Zr3Pd2Pt2As4 (space group Fmm2, No. 42)
functional: HSE
formation enthalpy: -0.98 eV atom⁻¹